DFT results

Formula  Case  Theory  Remark  Transition-state energy (relative to the separated reactants) [eV]  Activation barrier (from the adsorbed state) [eV]
amorphous SiO2 with 4.1 OH per nm²  reaction [CH3O3S]* + HfCp(NMe2)3 → NMe2* + [CH3O3S]Hf(C5H5)(NMe2)2 (HfCp(NMe2)3 = (cyclopentadienyl)tris(dimethylamido)hafnium) at a full inhibitor layer of methanesulfonic acid (bound by MeSO3H + OH* → CH3SO3* + H2O; 3.4 per nm²), 1.45 nm² cell  r2SCAN+rVV10  not checked against measurements; an unconfirmed saddle; one patch of a glass that a learned potential made; the slab has a lower form  0.50  1.24